[WC] half-Heusler MgPtSb (space group F-43m): electronic density of states near the Fermi level (within about 0.2 eV) = 0.419 states/eV per atom, ⟨vF⟩ = 7.925 10⁵ m/s
[DFT-HSE06] SrPd2In (space group R-3m): cell volume per atom = 24.2 Å³ per atom
[DFT-PBEsol] PdPbBr6 (space group R-3m): cell volume per atom = 33.0 Å³ per atom
[PBEsol on HSE06 bands with spin–orbit coupling] AlGaTeS (space group No. 156), (0001) in-plane biaxial strain of -0.8% (remark: doubtful): Tr(μh)/3 at T = 300 K = 197.2 cm² V⁻¹ s⁻¹, average hole mobility in the strained plane at 300 K = 295.7 cm² V⁻¹ s⁻¹, component of the hole mobility tensor normal to the strained plane at 300 K = 0.380 cm² V⁻¹ s⁻¹
[revTPSS] marcasite-type OsSb2: calculated Eg = 0.31 eV [lab value: band gap 0.2 eV]
[DFT-r2SCAN] SnAuAgO2 (space group No. 15): largest normal-mode wavenumber at the simulation cell's Brillouin-zone center = 560.2 cm-1
[DFT-r2SCAN] Ir2NbHfCa (space group No. 119), lattice fixed to that of CaTiNbIr2: electronic density of states near the Fermi level (within about 0.2 eV) = 0.499 states/eV per atom, Drude ħω_p (rms average over x, y and z) = 3.573 eV, Drude ħω_p (ab-plane component) = 3.459 eV, intraband plasma energy for polarisation parallel to the c axis = 3.790 eV, direction-averaged resistivity scaling figure of merit (ρ0λ) = 18.18 10⁻¹⁶ Ω m², ρλ perpendicular to the c-axis = 19.95 10⁻¹⁶ Ω m²
[DFT-PBEsol] Pd8NbTa3 (space group No. 12): lowest zone-centre optic mode frequency (negative when imaginary) = 97.44 cm-1